{"formula": "Ca2PdSi3Zn4", "sg": "P-4m2", "case": "substitutional nickel impurity at the zinc site (NiZn) (site 3 of 3), 1/12 substitution", "xc": "HSE06", "energy of substitution [eV]": -0.04}
{"formula": "Na10SrSn12", "sg": "I-43m", "case": "In substituting for Sn, 1 in 24", "xc": "HSE06", "remark": "doubtful", "energy of substitution [eV]": 0.83}
{"formula": "ordered Mg0.5Zn0.5S", "sg": "Pmn2_1", "case": "substitutional cadmium impurity at the zinc site (CdZn), 1/16 substitution", "xc": "HSE06", "remark": "doubtful: it includes the strain energy of another functional's geometry", "energy of substitution [eV]": 0.40}
{"formula": "Hf3S7Se3Sn2", "sg": "P3m1", "case": "substitutional antimony impurity at the selenium site (SbSe) (site 3 of 3), 1/9 substitution", "xc": "r2SCAN+D3(BJ)", "energy of substitution [eV]": 1.92}
{"formula": "stannite-type Cu2Se4SnZn", "case": "substitutional indium impurity at the copper site (InCu), 1/10 substitution", "xc": "r2SCAN+SOC", "remark": "doubtful", "energy of substitution [eV]": 0.51}
{"formula": "Hg2S3Se3Zn4", "sg": "P1", "case": "substitutional magnesium impurity at the zinc site (MgZn) (site 2 of 4), 1/8 substitution", "xc": "r2SCAN", "energy of substitution [eV]": -1.34}
{"formula": "CGd3I3", "sg": "P2_1/m", "case": "substitutional zirconium impurity at the gadolinium site (ZrGd) (3-fold site), 1/12 substitution", "xc": "r2SCAN", "remark": "doubtful: it includes the strain energy of another functional's geometry", "energy of substitution [eV]": 0.49}
{"formula": "Ba2CuO3", "sg": "Immm", "case": "substitutional arsenic impurity at the copper site (AsCu), 1/5 substitution", "xc": "PBEsol", "energy of substitution [eV]": -0.82}